amorphous InGaZnO4, O atom (bonded to 2 In and 1 Ga; 2.86 Å from the defect) at an O vacancy (charge 0; the missing O was bonded to 2 Ga and 1 Zn; nearest metals Ga at 1.1 Å, Zn at 2.1 Å, Ga at 2.8 Å, Ga at 3.0 Å and Ga at 3.2 Å) by HSE06 on r2SCAN geometries (remark: such values missed their lab check; a learned potential made the glass) → oxygen-17 quadrupolar coupling C_Q 5.48 MHz
amorphous SiO2 surface with an OH density of 4.1 nm⁻², reaction O-H* + Hf(NMe2)4 → O-Hf(NMe2)3* + HNMe2 (Hf(NMe2)4 = tetrakis(dimethylamido)hafnium) at a full inhibitor layer of 1,2,4-triazole (bound by triazole + OH* → C2H2N3* + H2O; 3.4 per nm²), 1.45 nm² periodic slab, gas held at 10 Pa by transition-state theory on optB88-vdW//r2SCAN+rVV10 (remark: not checked against measurements; a higher saddle may lie on the way; an unconfirmed saddle; one patch of a glass that a learned potential made; the slab has a lower form; with estimated vibrations) → log10(k/s⁻¹) from the adsorbed state at 250 °C 2.3